First-principles data

bixbyite In2O3 (space group Ia-3), Ge on In's site next to interstitial F, charge 0, on the In site with 6 O at 2.18 Å, atom: F with 4 In at 2.17 to 2.68 Å and 6 O at 2.43 to 2.71 Å, part of the defect by HSE06 ΔSCF on r2SCAN geometries (remark: such values missed their lab check, which had only other elements) -> F 1s core-level shift with respect to F_O in the +1 charge state -1.76 eV
Cu self-diffusion along the Σ9 (111)/(-1-15)[1-10] asymmetric tilt grain boundary in fcc Cu by RPBE (remark: the same calculation in r2SCAN missed its lab check; may depend on the cell's width) -> minimum activation energy over directions, referenced to bulk diffusion -0.79 eV
V_O + 2 F near the m-HfO2(001)/a-SiO2 interface, 0.2 Å into the monoclinic HfO2 from interface 1 by HISS (remark: one site in one model; a metastable level in HSE06; includes a wider rearrangement of the stack; the same calculation in HSE06 missed its lab check) -> Fermi level above the monoclinic HfO2 VBM at which charge states 0 and -1 have equal formation energy 6.12 eV, Fermi level above the monoclinic HfO2 VBM at which charge states -1 and -2 have equal formation energy 5.94 eV
wurtzite GaN (space group P63mc), interstitial O, charge +1, 1 unpaired electron, no free-carrier scattering, 1e20 defects/cm³, averaged over directions by PBEsol (partly with r2SCAN force constants) + T-matrix and Boltzmann transport (remark: the same calculation in r2SCAN missed its lab check on dopants that give free carriers; the defect's scattering is probably a little low; leaves out scattering by the defect's spin or reorientation; from a small supercell, whose images affect the defect strongly) -> reduction in lattice thermal conductivity at 300 K 46 %, increase in thermal resistivity at 300 K 3.8 m K/kW
MoOCl4-adsorbed α-cristobalite SiO2 (101) surface, 4.9 single silanol groups/nm², coverage 0.61 per nm², intact by RPA@PBEsol//r2SCAN+rVV10 (remark: not checked against measurements) -> energy of adsorption, negative when adsorption is favorable -0.75 eV
non-crystalline In-Zn oxide of metal composition In:Zn = 1:2, O atom (bonded to 1 In and 3 Zn; 2.72 Å from the defect) at an O vacancy holding one H (charge -1; as H on metal; the missing O was bonded to 4 In; nearest metals In at 1.9 Å, In at 2.2 Å, In at 2.3 Å, In at 2.7 Å and Zn at 2.9 Å) by r²SCAN (remark: such values missed their lab check; a learned potential made the glass; it may ionize in a larger cell; metals trap two of the electrons, and in HSE06 such forms are almost never as stable as charge +1) -> ¹⁷O quadrupolar coupling constant C_Q 4.14 MHz, EFG tensor asymmetry 0.23
amorphous In-Ga-Zn oxide (In:Ga:Zn = 3:1:1), In atom (bonded to 6 O; 2.90 Å from the defect) at interstitial H (charge +1; as a hydroxyl; nearest metals Ga at 2.5 Å, Zn at 2.6 Å, In at 2.7 Å, In at 2.9 Å and In at 3.1 Å) by LAK on r2SCAN geometries (remark: such values missed their lab check, which had only other elements; a learned potential made the glass) -> ¹¹⁵In NMR quadrupolar coupling parameter C_Q -226 MHz
single H2 molecule in an interstitial position in amorphous 1:5 In-Zn oxide, Fermi level at the conduction band minimum, against H2 gas by HSE06 (relaxed in HSE06) (remark: a learned potential made the glass; not checked against measurements) -> std. dev. of E_form among sites neighboring voids where H2 does not dissociate (charge 0) 0.05 eV
MgAl2O4 spinel (space group Fd-3m), interstitial As by HSE (remark: a lower state may be missing; a charge may not be stable; this method missed its lab check on levels) -> zero-phonon line (ZPL) for hole capture at q = +2 3.68 eV, reorganization energy for hole capture by the q = +2 defect 2.35 eV, mean phonon energy ħω for hole capture at q = +2 57 meV, classical hole capture barrier from the configuration coordinate diagram (initial charge +2) 0.19 eV, emission maximum assuming radiative hole capture by a center of charge +2 1.33 eV, PL band width W(300 K) for hole capture by the +2 state 0.96 eV
substitutional In at a site 3.9 Å below the Pd(100) surface by r2SCAN+rVV10 on rescaled rev-vdW-DF2 geometries (remark: the same calculation in rev-vdW-DF2 missed its lab check on pure metals) -> E_form(In_Pd) with respect to InH3(g) − 3/2 H2(g) and solid Pd -4.19 eV
Al(CH3)F2/Al3Ti(110) (Al-terminated) by rev-vdW-DF2 -> shortest Al–Ti bond length between adsorbate and surface 2.84 Å, shortest bond from adsorbate Al to surface Al 2.86 Å, shortest F–Al bond length between adsorbate and surface 1.88 Å, internal Al-C bond length of the adsorbate 1.96 Å, internal C-H bond length of the adsorbate 1.10 Å, internal Al-F bond length of the adsorbate 1.87 Å
low-density amorphous InGaZnO4 (5.24 g/cm³), O atom (bonded to 2 Ga and 1 Zn; 3.62 Å from the defect) at an O vacancy holding one H (charge +1; as H on metal; the missing O was bonded to 1 Ga and 2 Zn; nearest metals Ga at 1.9 Å, Zn at 2.1 Å, Zn at 2.2 Å, Zn at 3.0 Å and Ga at 3.0 Å) by HSE06 on r2SCAN geometries (remark: such values missed their lab check; a learned potential made the glass; includes a lasting rearrangement of the glass) -> ¹⁷O quadrupolar coupling constant C_Q -4.35 MHz